Simulation summary

formula & symmetry & method & remark & result \\
\hline
cubic Ce$_{3}$Pr & #221 & r2SCAN & - & density 7.18 g/cm³; energy above competing phases 97 meV/atom; states at Fermi level 2.27 per eV per atom \\
rhombohedral Ti$_{2}$B$_{2}$N & #166 & r2SCAN & - & density 4.88 g/cm³; energy above competing phases 72 meV/atom; cohesive energy 6.68 eV/atom; states at Fermi level 0.34 per eV per atom \\
(010)-oriented triclinic CoPd$_{5}$Si$_{2}$ surface & #2 & r2SCAN & - & surface energy 1.58 J/m2 \\
CoGaB & I4/mmm & r2SCAN & - & formation energy 0.04 eV/atom \\
monoclinic FeNb$_{5}$O$_{14}$ & #12 & r2SCAN & - & density 4.54 g/cm³; energy above competing phases 45 meV/atom; cohesive energy 6.53 eV/atom \\
Bi2Zn2Mn3In4Te8 & C2 & r2SCAN+rVV10 & - & largest atomic moment 4.37 μB; magnetisation 0.00 T; lead of parallel spins over the best other order -33 meV per magnetic atom \\
trigonal LiCaGe$_{3}$ & #164 & PBEsol & - & density 4.23 g/cm³; energy above competing phases 39 meV/atom; states at Fermi level 0.14 per eV per atom \\
orthorhombic PtHfIrO$_{6}$ & #31 & r2SCAN & the magnetic order is undecided & largest atomic moment 0.27 μB; magnetisation 0.02 T; size of the spin polarisation at Fermi level 5 %; lead of parallel spins over the best other order -2 meV per magnetic atom \\
orthorhombic Mg$_{3}$B$_{6}$C$_{8}$ & #20 & r2SCAN & - & density 2.43 g/cm³; energy above competing phases 28 meV/atom; cohesive energy 6.24 eV/atom \\
orthorhombic TaReB & #63 & r2SCAN & - & volume 12.4 Å³/atom \\
Sr2VO4F & C2/m & r2SCAN & - & magnetic moment 0.00 μB/atom \\
orthorhombic CuGaSi$_{2}$ & #65 & r2SCAN & - & density 4.57 g/cm³; energy above competing phases 46 meV/atom; cohesive energy 4.03 eV/atom; states at Fermi level 0.17 per eV per atom \\
orthorhombic MgInO$_{2}$ & #58 & r2SCAN & - & volume 14.8 Å³/atom \\
cubic lithium nitrate & P4$_{3}$32 & evGW0 & - & calculated band gap 9.89 eV \\
(10$\bar{1}$0)-oriented hexagonal Zr$_{3}$O surface & #191 & PBEsol & - & work function 3.89 eV \\
orthorhombic SrSn$_{2}$O$_{5}$ & #55 & r2SCAN & - & magnetic moment 0.00 μB/atom \\